First-principles data

Compound & Symmetry & System & Theory & Remark & Result \\
\hline
HfZrO4 & P-1, No. 2 & interstitial silver atom, an ordered alloy & r²SCAN with HSE06 band edges & a lower state may be missing; the carriers may be the host's own; such peaks were too low in GaN & luminescence band maximum for radiative capture of an electron by the defect with charge +2 2.45 eV \\
diamond cubic Si & Fd-3m, No. 227 & substitutional niobium & r²SCAN with HSE06 band edges & such peaks were too low in GaN & luminescence peak if a centre of charge -1 captures a hole radiatively 0.63 eV \\
zircon-type ZrSiO4 & - & cerium on the silicon site & r²SCAN with HSE06 band edges & such peaks were too low in GaN; not checked against measurements & luminescence peak if a centre of charge -1 captures a hole radiatively 3.82 eV \\
MgZnSe2 & P-4m2, No. 115 & antimony on the zinc site, an ordered alloy & r²SCAN+rVV10 with HSE06 band edges & such peaks were too low in GaN & luminescence peak if a centre of charge 0 captures a hole radiatively 1.22 eV \\
MgZn3Se4 & P-43m & interstitial B, an ordered alloy & r²SCAN with HSE06 band edges & a lower state may be missing; an unsure finite-size correction; such peaks were too low in GaN & luminescence band maximum for radiative capture of an electron by the defect with charge +3 0.95 eV \\
InAl3As4 & P-43m & Zr on Al's site, an ordered alloy & r²SCAN with HSE06 band edges + a polaron self-interaction correction & such peaks were too low in GaN; this method missed its lab check on levels & luminescence peak if a centre of charge 0 captures a hole radiatively 1.25 eV \\
YAG (Y3Al5O12) & Ia-3d, No. 230 & iridium on the yttrium site & r²SCAN with HSE06 band edges & such peaks were too low in GaN & luminescence band maximum for radiative capture of an electron by the defect with charge +1 1.98 eV \\
zinc-blende ZnS & - & interstitial ruthenium atom & r²SCAN with HSE06 band edges & a lower state may be missing; such peaks were too low in GaN & luminescence band maximum for radiative capture of an electron by the defect with charge +2 1.52 eV \\
luzonite Ga3AlAs4 & P-43m & interstitial Au, an ordered alloy & r²SCAN with HSE06 band edges & a lower state may be missing; such peaks were too low in GaN & luminescence peak if a centre of charge -1 captures a hole radiatively 0.71 eV \\